r²SCAN gives Cl on Cu sites at the (211) twin boundary in θ-CuAl₂ (one solute per 0.74 nm² of boundary area) (remark: not checked against measurements; may depend strongly on the coverage) a free-surface segregation energy from its most stable form, off the lattice sites beside an empty Cu site, in bulk CuAl2 (negative if bound) (solute at its most stable site on either fracture surface) of -4.34 eV.